An In atom (with a share of the trapped electrons; neighbours O at 2.06, 2.15 and 2.49 Å; nearest metal Zn at 2.56 Å; 1.89 Å from the defect) at an O vacancy holding one H (charge -1; as H on metal; the missing O was bonded to 1 In and 2 Zn; nearest metals Zn at 1.2 Å, In at 1.9 Å, Zn at 2.1 Å, Ga at 3.1 Å and Zn at 3.7 Å) in underdense amorphous InGaZnO4 of density 5.53 g/cm³ was studied in r2SCAN ΔSCF (remark: not checked against measurements; a learned potential made the glass; metals trap two of the electrons, and in HSE06 such forms are almost never as stable as charge +1; includes a lasting rearrangement of the glass; without the cell's charged background, about 0.2 eV higher per unit of positive charge), where its In 3d core-level shift (CLS) from the mean In binding energy in the pristine film equals -0.38 eV.